Computed values

crystal & symmetry & method & remark & result \\
\hline
SrAgF4 & I4_1/a & r²SCAN & - & mean spins with what they induce (Ag) 1 μB \\
V4Cr3Ir & P4/mmm & r²SCAN & - & mean spins with what they induce (V) 0.99 μB \\
ErCoGa & Pnma & r²SCAN & - & mean spins with what they induce (Co) 1.06 μB \\
Bi2CoMnO6 & C2/c & r2SCAN+U & - & mean spins with what they induce (Co) 3 μB; mean spins with what they induce (Mn) 3 μB \\
LaMn3Rh4O12 & Im-3 & r2SCAN+U & - & mean spins with what they induce (Mn) 4 μB \\
Sr2HoRuO6 & P21/c & r²SCAN & - & mean spins with what they induce (Ru) 2.91 μB \\
MnIn2GaO6 & P1 & r2SCAN+U & - & mean spins with what they induce (Mn) 4 μB \\
CaV(PO4)2 & C2/m & r2SCAN+U & - & mean spins with what they induce (V) 1 μB \\
EuMgPb & Pnma & r2SCAN+U & - & mean spins with what they induce (Eu) 7 μB \\
NbVAl & Imma & r²SCAN & With all its spins parallel, the crystal lies 11 meV per spin above this order in r2SCAN, which is far less than in the model. So its spins don't follow the model, and none of these values can be relied on & mean spins with what they induce (V) 0.72 μB \\
FeTiF6 & Immm & r2SCAN+U & - & mean spins with what they induce (Fe) 4 μB \\
YMnInSe3 & Cmcm & r²SCAN & - & mean spins with what they induce (Mn) 4.89 μB \\